{"compound": "α-quartz SiO2(0001) surface at a geminal hydroxyl coverage of 9.7 nm⁻²", "system": "Sn atom (in C8H26N4Sn; bonded to 4 N, and to O of the surface) of reacted Sn(NMe2)4 (turned into C8H26N4Sn (with H2 from the slab, on O)), coverage 0.70 × 10¹⁴ cm⁻²", "method": "r2SCAN on r2SCAN+rVV10 geometries", "remark": "other products may be lower", "Bader charge of Sn (ground state) [e]": 2.25, "Bader charge of Sn (with the core hole, counting its charge) [e]": 2.46, "adsorbate's gain of Bader electrons with the core hole (which overstates the charge transfer)": 0.17}
{"compound": "a-InGaZnO4 obtained at a quenching rate of 3 K ps⁻¹", "system": "H atom (neighbours In at 1.82 Å (which has 4 O); nearest O at 2.57 and 2.75 Å) at interstitial H (charge -1; as H on metal; nearest metals In at 1.8 Å, Ga at 2.7 Å, Zn at 2.9 Å, Ga at 2.9 Å and In at 2.9 Å)", "method": "r²SCAN", "remark": "such values missed their lab check, which had only other elements; a learned potential made the glass; usually not the lowest form at this charge; includes a lasting rearrangement of the glass", "quadrupole coupling C_Q of ²H [MHz]": 0.044, "field-gradient asymmetry η": 0.15}